GGA-PBEsol predicts that YMgAl4 [F-43m, cubic] has an enthalpy of formation of -0.25 eV atom⁻¹.
PET-MAD-S 1.6 (machine-learned potential) gives TiSnTe4 [P222_1, orthorhombic] an enthalpy of formation of -0.38 eV atom⁻¹.
PET-OMat-S (machine-learned potential) predicts that ScAgIn [Amm2] has an enthalpy of formation of -0.35 eV atom⁻¹.
LAK gives LaTeF [R-3m] (remark: doubtful: it includes the strain energy of another functional's geometry) an enthalpy of formation of -2.97 eV atom⁻¹.